Calculations on InGa3N4(010) (Cm) [wurtzite (11-20)] on BaTe(100) (Fm-3m) with r2SCAN+rVV10 yield a work of separation W_sep of 0.72 J/m^2, a minimum interfacial distance of 2.81 Å and an interfacial dipole of 0.64 eV.

With r2SCAN+rVV10, we obtain for VB(010) (Cmcm) on Pd(100) (Fm-3m) a work of separation W_sep of 4.97 J/m^2, a minimum interfacial distance of 2.29 Å and a V_CPD of -1.56 eV.

Calculations on CsICl2(01-12) (R-3m) on BaGeO3(001) (P212121) with r2SCAN+rVV10 yield a work of separation W_sep of 0.31 J/m^2, a minimum interfacial distance of 3.00 Å and an interfacial dipole of 0.93 eV.

Calculations on RbLaSe2(10-11) (R-3m) on InGaAs2(100) (P-4m2) [zincblende (110)] with r2SCAN+rVV10 yield a work of separation W_sep of 0.43 J/m^2, a minimum interfacial distance of 2.38 Å and an interfacial dipole of -1.47 eV.

With r2SCAN+rVV10, we obtain for ScAlN2(010) (Pmc21) [wurtzite (10-10)] on PbTe(100) (Fm-3m) a work of separation W_sep of 1.00 J/m^2, a minimum interfacial distance of 2.41 Å and an interfacial dipole of -1.41 eV.

With r2SCAN+rVV10, we obtain for TaN(10-11) (P-62m) on Dy2O3(110) (Ia-3) (remark: this method failed a lab check: work of separation) a work of separation W_sep of 1.94 J/m^2.

With r2SCAN+rVV10, we obtain for RuAl(110) on MoSi-ended Mo3Si(001) (A15 structure) a work of separation W_sep of 4.33 J/m^2, an adhesion work (no more than twice the surface energy of the metal) of 4.33 J/m^2, a wetting angle of 53 deg and an equilibrium interface separation deq of 2.10 Å.

Calculations on NiMnSb(111) (F-43m) on YCu5(0001) (P6/mmm) with r2SCAN+rVV10 yield a work of separation W_sep of 2.65 J/m^2, a minimum interfacial distance of 2.55 Å and a V_CPD of -0.75 eV.

Calculations on Cmme Pb2OClF(010) on C2/m Sb2AsS2(20-1) with r2SCAN+rVV10 yield a work of separation W_sep of 0.25 J/m^2, a minimum interfacial distance of 3.10 Å and an interfacial dipole of -0.08 eV.

With r2SCAN+rVV10, we obtain for Ni3Ge(110) (Pm-3m) on CaAg(111) (Cmcm) a work of separation W_sep of 2.73 J/m^2, a minimum interfacial distance of 2.54 Å and a V_CPD of 1.13 eV.

With r2SCAN+rVV10, we obtain for Y(0001) on B-terminated TiB2(0001) a work of separation W_sep of 5.10 J/m^2, an adhesion work (no more than twice the surface energy of the metal) of 2.42 J/m^2, a wetting angle of 0 deg and an equilibrium interface separation deq of 1.95 Å.

Calculations on Pm-3m PbTiO3(100) on Cmc21 Bi2GeO5(100) with r2SCAN+rVV10 yield a work of separation W_sep of 1.73 J/m^2, a minimum interfacial distance of 1.98 Å and an interfacial dipole of -0.36 eV.

Calculations on W(110) on tetragonal zirconia-type HfO2(101) with r2SCAN+rVV10 (remark: this method failed a lab check: a work of adhesion's change between two substrates) yield a work of separation W_sep of 1.86 J/m^2, an adhesion work (no more than twice the surface energy of the metal) of 1.86 J/m^2 and a wetting angle of 122 deg.

Calculations on AuSn(10-10) (P63/mmc) on Pb2O3(10-1) (P21/c) with r2SCAN+rVV10 (remark: this method failed a lab check: work of separation) yield a work of separation W_sep of 1.50 J/m^2.

With r2SCAN+rVV10, we obtain for VB2(10-12) (P6/mmm) on ScTaO4(11-1) (P2/c) (remark: this method failed a lab check: work of separation) a work of separation W_sep of 1.79 J/m^2.

With r2SCAN+rVV10, we obtain for P-4m2 Si3Ge(112) [diamond structure (110)] on P43212 Cu2S(100) a work of separation W_sep of 1.31 J/m^2, a minimum interfacial distance of 2.20 Å and an interfacial dipole of -0.17 eV.